First-principles data

r²SCAN+rVV10 predicts that amorphous Al78P12Si10 oxide (remark: a learned potential made the glass; this method failed its lab check; its conductivities tend to be low) has an Allen–Feldman thermal conductivity κ_AF at 300 K of 1.18 W/m·K and a thermal diffusivity at 300 K of 0.532 mm²/s.
r²SCAN+rVV10 gives a-Sn0.76Ga0.24O1.88 (remark: a learned potential made the glass; this method failed its lab check; its conductivities tend to be low) an Allen–Feldman thermal conductivity κ_AF at 300 K of 0.837 W/m·K and a thermal diffusivity at 300 K of 0.337 mm²/s.
r²SCAN+rVV10 predicts that a-Si-H (31 at.% H, balance Si, 1.891 g/cc) (remark: a learned potential made the glass; this method failed its lab check; its conductivities tend to be low) has an Allen–Feldman thermal conductivity κ_AF at 300 K of 0.490 W/m·K and a thermal diffusivity at 300 K of 0.305 mm²/s.
r²SCAN+rVV10 gives amorphous Si57Y27Zr16 oxide (remark: a learned potential made the glass; this method failed its lab check; its conductivities tend to be low) an Allen–Feldman thermal conductivity κ_AF at 300 K of 0.729 W/m·K and a thermal diffusivity at 300 K of 0.355 mm²/s.
r²SCAN+rVV10 predicts that amorphous As31Ge25Se44 (remark: a learned potential made the glass; this method failed its lab check; its conductivities tend to be low) has an Allen–Feldman thermal conductivity κ_AF at 300 K of 0.160 W/m·K and a thermal diffusivity at 300 K of 0.116 mm²/s.
r²SCAN+rVV10 gives a-Si–C–N (49 at.% Si, 40 at.% C and 11 at.% N, 2.800 g/cc) (remark: a learned potential made the glass; this method failed its lab check; its conductivities tend to be low) an Allen–Feldman thermal conductivity κ_AF at 300 K of 1.42 W/m·K and a thermal diffusivity at 300 K of 0.684 mm²/s.
r²SCAN+rVV10 gives a-B0.44C0.56 (2.977 g/cc) (remark: a learned potential made the glass; the glass is under strong stress; this method failed its lab check; its conductivities tend to be low) an Allen–Feldman thermal conductivity κ_AF at 300 K of 2.06 W/m·K and a thermal diffusivity at 300 K of 0.815 mm²/s.
r²SCAN+rVV10 predicts that a-Sb–Te (25 at.% Sb and 75 at.% Te) (remark: a learned potential made the glass; this method failed its lab check; its conductivities tend to be low) has an Allen–Feldman thermal conductivity κ_AF at 300 K of 0.165 W/m·K and a thermal diffusivity at 300 K of 0.144 mm²/s.
r²SCAN+rVV10 predicts that a-Zn0.66W0.18Mg0.09Ga0.07O1.395 (remark: a learned potential made the glass; this method failed its lab check; its conductivities tend to be low) has an Allen–Feldman thermal conductivity κ_AF at 300 K of 0.663 W/m·K and a thermal diffusivity at 300 K of 0.262 mm²/s.
r²SCAN+rVV10 predicts that amorphous Sn43Ga37Al13Zn7 oxide (remark: a learned potential made the glass; this method failed its lab check; its conductivities tend to be low) has an Allen–Feldman thermal conductivity κ_AF at 300 K of 0.822 W/m·K and a thermal diffusivity at 300 K of 0.328 mm²/s.
r²SCAN+rVV10 gives a-Ag0.17Ge0.47Te0.31Se0.05 (remark: a learned potential made the glass; this method failed its lab check; its conductivities tend to be low) an Allen–Feldman thermal conductivity κ_AF at 300 K of 0.198 W/m·K and a thermal diffusivity at 300 K of 0.130 mm²/s.
r²SCAN+rVV10 gives a-Zn0.74Ga0.26O1.13 (remark: a learned potential made the glass; this method failed its lab check; its conductivities tend to be low) an Allen–Feldman thermal conductivity κ_AF at 300 K of 0.781 W/m·K and a thermal diffusivity at 300 K of 0.291 mm²/s.
r²SCAN+rVV10 gives a-Si0.15Te0.5S0.35 (remark: a learned potential made the glass; the alloy has partly unmixed; this method failed its lab check; its conductivities tend to be low) an Allen–Feldman thermal conductivity κ_AF at 300 K of 0.138 W/m·K and a thermal diffusivity at 300 K of 0.118 mm²/s.
r²SCAN+rVV10 gives a-Si–C (17 at.% Si and 83 at.% C, 2.318 g/cc) (remark: a learned potential made the glass; this method failed its lab check; its conductivities tend to be low) an Allen–Feldman thermal conductivity κ_AF at 300 K of 1.27 W/m·K and a thermal diffusivity at 300 K of 0.702 mm²/s.
r²SCAN+rVV10 predicts that a-In0.41Zn0.4Hf0.19O1.395 (remark: a learned potential made the glass; this method failed its lab check; its conductivities tend to be low) has an Allen–Feldman thermal conductivity κ_AF at 300 K of 0.800 W/m·K and a thermal diffusivity at 300 K of 0.309 mm²/s.
r²SCAN+rVV10 predicts that a-As0.23Te0.16Se0.61 (remark: a learned potential made the glass; this method failed its lab check; its conductivities tend to be low) has an Allen–Feldman thermal conductivity κ_AF at 300 K of 0.143 W/m·K and a thermal diffusivity at 300 K of 0.111 mm²/s.
r²SCAN+rVV10 predicts that amorphous Sc36Al35Hf29 oxide (remark: a learned potential made the glass; this method failed its lab check; its conductivities tend to be low) has an Allen–Feldman thermal conductivity κ_AF at 300 K of 1.01 W/m·K and a thermal diffusivity at 300 K of 0.400 mm²/s.
r²SCAN+rVV10 gives a-Zr0.84Y0.16O1.92 (remark: a learned potential made the glass; this method failed its lab check; its conductivities tend to be low) an Allen–Feldman thermal conductivity κ_AF at 300 K of 1.04 W/m·K and a thermal diffusivity at 300 K of 0.412 mm²/s.
r²SCAN+rVV10 gives a-Ga0.13Te0.32Se0.55 (remark: a learned potential made the glass; this method failed its lab check; its conductivities tend to be low) an Allen–Feldman thermal conductivity κ_AF at 300 K of 0.137 W/m·K and a thermal diffusivity at 300 K of 0.107 mm²/s.
r²SCAN+rVV10 gives a-Ta0.51Ba0.25Si0.17Zr0.07O2.005 (remark: a learned potential made the glass; this method failed its lab check; its conductivities tend to be low) an Allen–Feldman thermal conductivity κ_AF at 300 K of 0.562 W/m·K and a thermal diffusivity at 300 K of 0.277 mm²/s.
r²SCAN+rVV10 predicts that a-Al0.55Si0.26B0.19O1.63 (remark: a learned potential made the glass; this method failed its lab check; its conductivities tend to be low) has an Allen–Feldman thermal conductivity κ_AF at 300 K of 1.01 W/m·K and a thermal diffusivity at 300 K of 0.483 mm²/s.
r²SCAN+rVV10 gives a-La0.5Hf0.2Y0.16Ta0.14O1.74 (remark: a learned potential made the glass; this method failed its lab check; its conductivities tend to be low) an Allen–Feldman thermal conductivity κ_AF at 300 K of 0.746 W/m·K and a thermal diffusivity at 300 K of 0.333 mm²/s.
r²SCAN+rVV10 predicts that a-P0.14Se0.86 (remark: a learned potential made the glass; this method failed its lab check; its conductivities tend to be low) has an Allen–Feldman thermal conductivity κ_AF at 300 K of 0.141 W/m·K and a thermal diffusivity at 300 K of 0.108 mm²/s.
r²SCAN+rVV10 predicts that amorphous silicon-carbon (50 at.% Si and 50 at.% C, 2.539 g/cc) (remark: a learned potential made the glass; the glass is under strong stress; this method failed its lab check; its conductivities tend to be low) has an Allen–Feldman thermal conductivity κ_AF at 300 K of 1.27 W/m·K and a thermal diffusivity at 300 K of 0.645 mm²/s.